DFT results

The initial uptake of tricarbonyl(trimethylenemethane)ruthenium after the inhibitor trimethoxy(propyl)silane (100 Pa; a layer with a one-molecule gap in each cell wherever it stays) on clean (110) surface of tungsten in comparison with amorphous SiO2 bearing 4.1 OH per square nanometer (precursor at 10 Pa) was studied in transition-state theory on rev-vdW-DF2//r²SCAN+rVV10 (no better than guessing on published processes) (remark: this method missed its lab check on sticking probabilities; first steps on ideal surfaces, not a film's selectivity; one patch of a glass that a learned potential made; the reference surface relaxed to a lower form; the slab has a lower form; this approach missed its lab check on selectivity), where its log10 of the uptake rate on W(110) over that on SiO2 (150 °C) equals 8.7.